compound; symmetry; case; method; remark; result
silicon (Si); -; Se at a substitutional site neighboring an interstitial Cl atom, charge 0, spin 1/2, about Cs symmetry, nucleus: Cl with 1 Si at 2.06 Å, part of the defect, 3.03 Å from the atom with the most spin; HSE; "probably depends on the cell's size; sensitive to the k-mesh"; "³⁵Cl quadrupole coupling constant -29.2 MHz; quadrupolar asymmetry parameter ηQ 0.21; net spin within the atom's Voronoi cell 0.017 electrons; s-orbital spin population in the atom's PAW sphere 0.001 electrons; PAW-sphere p spin population of the atom 0.001 electrons; d-orbital spin population in the atom's PAW sphere 0.001 electrons"
4H-SiC; P63mc; Al on Si's site next to Cl on C's site, 4H polytype, charge -1, spin 1/2, on the hexagonal site of C and the quasi-cubic site of Si, about C1 symmetry, nucleus: Cl with 2 Si at 2.17 to 2.47 Å and 1 Al at 2.25 Å, part of the defect, 2.47 Å from the atom with the most spin; r2SCAN on HSE06 geometries; -; "³⁵Cl quadrupole coupling constant -16.7 MHz; net spin within the atom's Voronoi cell 0.017 electrons"
sapphire (alumina); -; Cl on the O site neighboring Zn on the Al site, charge +1, spin 1/2, about C1 symmetry, nucleus: Cl with 3 Al at 2.14 to 2.25 Å and 1 Zn at 2.41 Å, part of the defect, 2.7 Å from the atom with the most spin; PBEsol on HSE06 geometries; the sign means little, as η is near 1; ³⁵Cl quadrupole coupling constant 11.9 MHz
monoclinic ZrO2; P21/c; Al on Zr's site next to Cl on O's site, charge +1, spin 1/2, on the O site with 3 Zr at a mean 2.09 Å, about C1 symmetry, nucleus: Cl with 1 Al at 2.31 Å, 2 Zr at 2.52 to 2.55 Å and 1 O at 2.63 Å, part of the defect, 2.63 Å from the atom with the most spin; HSE; this charge is never the stable one; "³⁵Cl quadrupole coupling constant 18.6 MHz; quadrupolar asymmetry parameter ηQ 0.50; net spin within the atom's Voronoi cell 0.053 electrons; s-orbital spin population in the atom's PAW sphere 0.002 electrons; PAW-sphere p spin population of the atom 0.045 electrons; d-orbital spin population in the atom's PAW sphere 0.001 electrons"